Computed values

We ran PBEsol on Li3PtSi [R3m] and found that its room-temperature resistivity is 12 μΩ cm.

When LaTcSi [#129] is calculated with PBEsol, the room-temperature resistivity is 73 μΩ cm.

We ran PBEsol on hafnium monohydride [#166] and found that its room-temperature resistivity is 36 μΩ cm.

We ran PBEsol on ThSbTe [P4/nmm] and found that its room-temperature resistivity is 21 μΩ cm.

When Hf2CS MAX phase [P63/mmc] is calculated with PBEsol, the room-temperature resistivity is 12 μΩ cm.

When rock-salt YSb [Fm-3m] is calculated with r2SCAN, the room-temperature resistivity is 24 μΩ cm.

When SrAg₂ [#74] is calculated with r2SCAN, the room-temperature resistivity is 10 μΩ cm.

We ran r2SCAN on NaAlSn [P4/nmm] and found that its room-temperature resistivity is 81 μΩ cm.

When MgZn2 (P63/mmc) is measured, the resistivity is 15.9 μΩ cm. We ran r2SCAN on C15 MgZn2 [Fd-3m] and found that its room-temperature resistivity is 6 μΩ cm.

We ran r2SCAN on MgRh₂Sn [#225] and found that its room-temperature resistivity is 7 μΩ cm.

When Y₂BeZn₂Si [#156] is calculated with PBEsol, the room-temperature resistivity is 43 μΩ cm.

When Li₂PtAu [#123] is calculated with r2SCAN, the room-temperature resistivity is 4 μΩ cm.

When Ni₂BeSi₂ [#164] is calculated with r2SCAN, the room-temperature resistivity is 7 μΩ cm.

We ran PBEsol on A15 V₃Pt and found that its room-temperature resistivity is 136 μΩ cm.

When NbPS [#71] is calculated with r2SCAN, the room-temperature resistivity is 98 μΩ cm.

When CaPd₅ [#191] is calculated with r2SCAN, the room-temperature resistivity is 20 μΩ cm.